Calculated properties

r2SCAN-D4/SMD//B3LYP-D4 gives the aqueous cleavage of the Si-O bond of Si(OSiH3)3-OH (a cluster model of SiO2) by water (helped by ethylenediamine) (3 further explicit waters, etchant at 1 mol/L, associative path) (remark: this method missed its lab check) a ΔG‡ at 25 °C (maximum rise in G from the reactants or any prior minimum) of 54.4 kJ/mol and a log10 of the reaction rate per bond in 1/s from the Eyring equation at 25 °C with 1 M etchant of 3.3.
r2SCAN+rVV10 gives the reaction Si-Si + H2S → Si-SH + H-Si of one molecule with one Si-Si bond in hydrogenated amorphous silicon, with 10% H (modelled as H12Si108) (at one 2.35 Å bond picked for a low transition state, with the attacked Si bonded to 4 Si, and the leaving Si to 4 Si at angles of 99°, 104° and 119° to the bond, at the transition state) (remark: a learned potential made the glass; the highest of 2 saddles) an imaginary vibrational frequency with the remaining glass atoms frozen of 804 1/cm, a d(Si_attacked–Si_leaving) of 2.36 angstrom, a distance between the attacked Si and the S of the molecule of 2.26 angstrom, a separation between the incoming molecule's S and the transferred H of 1.88 angstrom and a Si···H distance (leaving atom to transferred atom) of 1.91 angstrom.
one-shot HSE06 on r2SCAN+rVV10 orbitals and geometries gives a free-standing (001) film of 10 cation layers cut from rutile (P42/mnm) GeO2 (2×2 cell, with 4 H2O taken up on each face per 78 Å² cell) (remark: not checked against measurements; sensitive to the arrangement of H) an ionization potential change ΔI compared with the bare slab (bulk valence band top to vacuum level, both faces averaged) of -0.74 eV.
r2SCAN gives an O atom (neighbours Ga at 1.98 Å (which has 4 O), Zn at 1.99 Å (4 O), Zn at 2.01 Å (4 O), Zn at 2.01 Å (4 O); 2.51 Å from the defect) at interstitial H (charge -1; as H on metal; nearest metals Zn at 1.7 Å, Ga at 1.8 Å, Zn at 2.2 Å, Zn at 3.0 Å and Zn at 3.1 Å) in a-GaZnO (Ga:Zn = 1:5) (remark: not checked against measurements; a learned potential made the glass; usually not the lowest form at this charge; without the cell's charged background, about 0.2 eV higher per unit of positive charge; with the core hole its sign may differ) an initial-state oxygen 1s core-electron binding energy minus its mean value in the film without defects of 0.19 eV and an initial-state O 1s core-level shift (CLS) from the same atom's binding energy in the pristine structure of -0.38 eV.
RPBE on r2SCAN geometries predicts that vacancy-mediated Cd diffusion in MoN [Pnma] (on Mo's site, paired with a vacancy of Mo, axes b < c < a) (remark: the same calculation in r2SCAN missed its lab check; the perfect host can distort, which makes this less sure; a structure wasn't relaxed in its final electronic state) has an activation energy of diffusion at a fixed vacancy concentration of 2.32 eV.
HSE06 on r2SCAN+rVV10 geometries gives monoclinic P21/c ZrO2 doped with 6.25% Sn on the cation sites (clamped to the polar phase's (111) plane at -2% biaxial strain, in its own lowest orientation, one quasi-random Zr30Sn2O64 cell) (remark: not checked against measurements; the monoclinic phase is strongly distorted) a calculated VBM–CBM gap (counting any defect levels) of 5.59 eV.
r2SCAN predicts that a free-standing 0.68 nm thick (112) film of NbAs [I41md] (6 atomic layers, unlike faces with the top one Nb-terminated, with 3.2 Cl atoms/nm² adsorbed in an ordered layer on the top face) (remark: not checked against measurements; magnetic here, unlike the bulk, perhaps spuriously) has a [E(slab + n Cl) − E(slab) − (n/2) E(Cl2)]/n without ZPE of -3.27 eV.
ωB97X-D3(BJ) predicts that the gas-phase abstraction Ru(butadiene)(ethylbenzene) + O -> Ru(cyclo[C(CHCH3)CHCHCHCHCH])(CH2CHCHCH2) + OH (PhEt: ethylbenzene) has a reacting C-H bond length in reactant 1 of 1.10 angstrom, a Mayer bond order (MBO) of the reactive C–H bond in the first reactant of 0.94, a Ru Hirshfeld charge (first reactant) of 0.32 e and a partial charge on the reacting carbon atom of the first reactant (Hirshfeld) of -0.07 e.
transition-state theory on ωB97M-V//r2SCAN+rVV10 gives the reaction O-H* + O-Ni(acac)* → (O)2Ni* + Hacac (later ligand exchange; following O-H* + Ni(acac)2 → O-Ni(acac)* + Hacac; the grafted Ni is bonded to one O, one OH and one Si of the surface) on a-SiO2 surface, OH coverage 4.1 nm⁻² (1.45 nm² cell) (remark: r2SCAN+rVV10 missed its lab check on barriers; a second program differs on some of this step's energies; a spin crossing wasn't calculated; a structure isn't fully relaxed; one patch of a glass that a learned potential made; the products lie above the transition state) a common logarithm of the reaction rate constant over the barrier (s⁻¹) at T = 100 °C of 1.2, a common logarithm of the reaction rate constant over the barrier (s⁻¹) at T = 200 °C of 3.6, a common logarithm of the reaction rate constant over the barrier (s⁻¹) at T = 300 °C of 5.1 and a common logarithm of the reaction rate constant over the barrier (s⁻¹) at T = 400 °C of 6.2.
r2SCAN+rVV10//rev-vdW-DF2 predicts that the reaction Si3H8* → SiH3SiH2SiH2* + H* on Si-terminated tetragonal WSi2(112) precovered with 4.0 N(CH3)2 per nm² (1.24 nm² cell) (remark: the same calculation in rev-vdW-DF2 missed its lab check on clean surfaces' barriers) has an activation barrier relative to the adsorbed reactant of 0.73 eV, an Ea of the reverse step, with the products adsorbed apart as the reference of 1.47 eV, an apparent activation energy relative to the gas-phase reactant of 0.29 eV and an ETS(covered) − ETS(clean), both relative to the gas phase of 0.54 eV.
r2SCAN ΔSCF on r2SCAN+rVV10 geometries gives an I atom (bonded to H, and to Hf of the surface) of intact adsorbed HI on hydroxylated (-111) face of monoclinic-phase HfO2 bearing 2.3 terminal and 2.3 bridging OH groups per square nanometer (coverage 0.76 per nm²) (remark: not checked against measurements; at best metastable, as a reacted form is lower) a ΔBE(I 3d5/2) vs. I bonded to H in HI(g) of -1.22 eV, an initial-state contribution to the I 3d5/2 core-level shift relative to I bonded to H in gas-phase HI of 0.35 eV and a final-state term of ΔBE(I 3d5/2) vs. gas-phase HI (reference I bonded to H) of -1.57 eV.
harmonic transition-state theory on RPBE//rev-vdW-DF2 predicts that SiH3Cl(ads) → SiH3(ads) + Cl(ads) on TiSi2(111) (C54 phase, Si termination, I precoverage 5.9 nm⁻²) (1.36 nm² cell) (remark: the layer has a lower arrangement that the search missed; the surface itself rearranges; the path may rise further; only an estimate, as no saddle converged) has a log10 of the reactive sticking probability at 300 °C, assuming no blocking by the layer of -17.1.
r2SCAN with a full core hole predicts that an O atom (of a hydroxyl; neighbours Zn at 1.94 Å (which has 4 O), Zn at 2.03 Å (4 O), Zn at 2.26 Å (4 O); H at 0.983 Å; 0.98 Å from the defect) at interstitial H (charge +1; as a hydroxyl; nearest metals Zn at 2.2 Å, Zn at 2.4 Å, Zn at 2.4 Å, Zn at 2.7 Å and In at 2.7 Å) in amorphous In-Zn oxide (In:Zn = 1:5) (remark: such values missed their lab check; a learned potential made the glass; includes a lasting rearrangement of the glass) has an oxygen K-edge absorption threshold shift ΔE relative to the same atom in the absence of the defect of 1.46 eV and a shift in the center of gravity of the O K-edge absorption relative to the same atom without the defect of 0.85 eV.
G0W0@ωB97X-D3(BJ)//ωB97X-D3(BJ) predicts that gaseous CrO2Et2 (name: diethyldioxochromium) (remark: not checked against measurements) has an ionisation energy of occupied level 1, counted from the highest, degenerate levels grouped of 10.3 eV, an ionisation energy of occupied level 2, counted from the highest, degenerate levels grouped of 10.6 eV, an ionisation energy of occupied level 3, counted from the highest, degenerate levels grouped of 10.9 eV, an ionisation energy of occupied level 4, counted from the highest, degenerate levels grouped of 12.4 eV, an ionisation energy of occupied level 5, counted from the highest, degenerate levels grouped of 12.5 eV and an ionisation energy of occupied level 6, counted from the highest, degenerate levels grouped of 12.7 eV.
r2SCAN gives a Zn atom (bonded to 4 O; 3.01 Å from the defect) at an O vacancy holding one H (charge -1; as H on metal; the missing O was bonded to 1 In and 2 Zn; nearest metals Zn at 1.9 Å, Zn at 2.0 Å, In at 2.4 Å, In at 2.7 Å and Zn at 2.8 Å) in amorphous In-Ga-Zn oxide (In:Ga:Zn = 5:1:6) (remark: such values missed their lab check; a learned potential made the glass; metals trap two of the electrons, and in HSE06 such forms are almost never as stable as charge +1) a QCC C_Q for Zn-67 of 27.6 MHz and a quadrupole asymmetry parameter η of 0.23.
r2SCAN predicts that the complex formed by a Mg substitutional on Al and a H interstitial in rhombohedral AlLaO3 (charge 0, C1 symmetry, local vibrational mode: the highest of 4, mainly a stretch of O-H) (remark: may depend on the cell's size and k-points; rough, as the stretch pulls hard on its neighbours) has a deuterium isotopic shift Δν in the harmonic approximation (D substituted for the defect H) of -848.5 1/cm, a ν(H)/ν(D) (harmonic, H → D at the defect) of 1.369 and a change in harmonic vibrational frequency on ¹⁸O labelling of one ¹⁶O lying 0.99 Å from the H of the defect of -11.5 1/cm.
r2SCAN predicts that a Se antisite on the Zn site in zinc-blende ZnSe [F-43m] (net spin 0 μB at charge +2 and 1 μB at charge +1) (remark: one charge would lose its carrier to a band) has a ΔQ (+2/+1) of 5.47 amu^½ Å and a maximum ionic displacement between the +2 and +1 charge states of 0.54 angstrom.
HSE06 on r2SCAN geometries gives a Ga atom (bonded to 4 O; 3.84 Å from the defect) at interstitial H (charge -1; as H on metal; nearest metals Zn at 1.6 Å, In at 1.9 Å, Zn at 2.5 Å, Ga at 3.5 Å and Ga at 3.5 Å) in glassy InGaZnO4 (remark: such values missed their lab check; a learned potential made the glass; usually not the lowest form at this charge) a nuclear quadrupole coupling constant C_Q of ⁷¹Ga of -19.3 MHz.
RPBE at r2SCAN's lattice predicts that the complex formed by a Cl substitutional on Te and a H interstitial in cubic CdTe (charge 0, Cs symmetry) has an average distance between the defect H and its 2 neighbouring Cd atoms in a supercell of 64 lattice sites sampled at a single k-point of 1.877 angstrom and an average distance between the defect Cl and its 2 neighbouring Cd atoms in a supercell of 64 lattice sites sampled at a single k-point of 2.639 angstrom.
PBEsol predicts that the band of the symmetric C-H stretch of CH3 bonded to Si (3 modes per cell) at the reacting site after the step N-H* + SiMe3(NMe2) → N-SiMe3* + HNMe2 on GaN(10-10) with 1 ML NH2 atop surface Ga and 1 ML H atop surface N (one per site) (1.0 nm² cell) (remark: not checked against measurements; another conformer than in r2SCAN+rVV10; the product may have lower forms; rough, from few k-points) has a per-cell infrared absorption intensity summed over x and y in the surface plane of 37 km/mol.
binary-encounter-Bethe (BEB) theory on Hartree-Fock orbitals with an ωB97M-V threshold gives gaseous CoH(iPr-amd) (name: (N,N'-diisopropylacetamidinato)hydridocobalt) (remark: not checked against measurements; its ionization threshold is unsure) an electron-impact total ionization cross section (TICS) at 50 eV of 24.4 Å², an electron-impact total ionization cross section (TICS) at 70 eV of 26.5 Å², an electron-impact total ionization cross section (TICS) at 100 eV of 26.3 Å², an electron-impact total ionization cross section (TICS) at 200 eV of 21.6 Å², an electron-impact total ionization cross section (TICS) at 500 eV of 13.1 Å² and an electron-impact total ionization cross section (TICS) at 1000 eV of 8.08 Å².
PBE0-D3(BJ)/SMD//B3LYP-D4 predicts that the aqueous cleavage of the Ge-Ge bond of Ge(OGeH3)2(GeH3)-GeH3 (a cluster model of germanium under its native oxide) by HF (3 further explicit waters, etchant at 1 mol/L, associative path) (remark: this method missed its lab check; rough, as its top isn't a saddle; ωB97M-V's barriers for Ge and SiGe are far above those from measured etch rates) has a ΔG‡ at 25 °C (maximum rise in G from the reactants or any prior minimum) of 127.1 kJ/mol and a log10 of the reaction rate per bond in 1/s from the Eyring equation at 25 °C with 1 M etchant of -9.5.
PBEsol on r2SCAN+rVV10 geometries predicts that a shorted capacitor of polar (Pca21) Hf0.5Zr0.5O2 (111) between Pt(111) electrodes (6 cation planes thick, ordered alloy, fcc Pt strained to fit the film, abrupt single-domain model, polarization counted from cubic fluorite, with 1/2 O added for each outermost cation at its top interface, polarized toward the top interface) (remark: not checked against measurements; an electrode reconstructed; the film became distorted at an interface; an electrode reconstructed in the reference capacitor) has a top-contact Schottky barrier for electrons minus that of the stoichiometric contact of 1.06 eV.
r2SCAN predicts that vacancy-mediated Nb diffusion in HfB2 [P6/mmm] (on Hf's site, paired with a vacancy of Hf) (remark: not checked against measurements; activation energies built on it missed their lab check) has an in-plane migration barrier, (001) plane of 7.05 eV, an upper bound on the migration barrier for three-dimensional diffusion of 9.05 eV and an energy of the highest solute–vacancy exchange transition state above the lowest-energy solute–vacancy pair of 7.05 eV.
dielectric-dependent r2SCAN hybrid on r2SCAN geometries predicts that interstitial He at the 90° Shockley partial in Ge [Fd-3m] (Burgers vector 1/6⟨112⟩, line along ⟨110⟩, glide plane (111), core structure: glide set, with the double-period reconstruction, one defect per 16.1 Å of line) (remark: the same calculation in r2SCAN missed its lab check in Si; an electronic state is unsure) has a defect–dislocation binding energy for q = 0, positive for attraction of 0.45 eV.
PBEsol gives layered hexagonal (held flat) AlN with Zn on 16.7% of the cation sites and Zr on 16.7% of the cation sites (clamped to the wurtzite phase's (0001) plane at +3% biaxial strain, one quasi-random Al32Zn8Zr8N48 cell) (remark: the same calculation in HSE06 missed its lab check) a calculated VBM–CBM gap (counting any defect levels) of 0.53 eV.
r2SCAN ΔSCF gives an O atom (bonded to 2 Ta at 1.88 to 1.97 Å with an angle of 138°; 2.5 Å from the defect's centre; 4.1 Å into the amorphous Ta2O5 from the electrode's outer plane) at interstitial O (1.8 Å into the amorphous Ta2O5 from the electrode's outer plane) in a stack of TiN(001)/a-Ta2O5/TiN(001) stack with 5.2 extra O atoms per nm² (remark: atoms' shifts narrowly missed their lab check; one small model of the interface; includes a wider rearrangement of the stack; the shift's zero is unsure by a few tenths of an eV) an O 1s CLS vs. the mean BE 3–5.5 Å from the metal in defect-free a-Ta2O5 of -0.21 eV.
r2SCAN predicts that an O atom (bonded to 2 In and 1 Ga; 2.94 Å from the defect) at an O vacancy (charge +2; the missing O was bonded to 1 In and 3 Zn; nearest metals Zn at 1.9 Å, Zn at 2.1 Å, In at 2.5 Å, Zn at 2.6 Å and Zn at 3.1 Å) in a-InGaZnO (In:Ga:Zn = 2:1:3) (remark: such values missed their lab check; a learned potential made the glass) has a ¹⁷O C_Q of 5.41 MHz and a quadrupole asymmetry parameter η of 0.48.
HSE06 ΔSCF on r2SCAN+rVV10 geometries gives an N atom (in a molecule with no bond to the surface; bonded to C and Mo; one of 2 alike) of intact adsorbed Mo(NtBu)2(NMe2)2 on α-Al2O3 (0001) (hydroxylated, bridging OH: 15.3 nm⁻²) (coverage 0.73 per nm²) (remark: its lab check passed, but had no case like this) an EB(N 1s) (adsorbate-free surface E_vac = 0, calibrated to one experimental line) of 401.56 eV.
r2SCAN gives an extra N atom in amorphous Al60Ti40 (mean over cells, at the most stable site) (remark: a learned potential made the glass) a minimum N–host separation of 1.97 angstrom and a Nc of N of 5.7.
DD-RSH-CAM predicts that a Rh substitutional on Mg in ordered Mg0.25Zn0.75Se [P-43m] (an ordered alloy) has a lower limit of the stable charge states of -1 e.
PBEsol on rescaled r2SCAN geometries predicts that P trapped at a vacancy of Si in RhSi [Pnma] (P next to 6 Rh and 2 Si, including the vacancy's formation, P taken from PH3 with release of H2, removed Si referred to the pure element) (remark: not checked against measurements) has a solution energy without ZPE correction of 0.18 eV and a ZPE-corrected solution energy (ZPE from r2SCAN) of 0.00 eV.